CuReO4 (Pnma)
functional: DFT (r2SCAN)
net spin moment: 0.00 μB per atom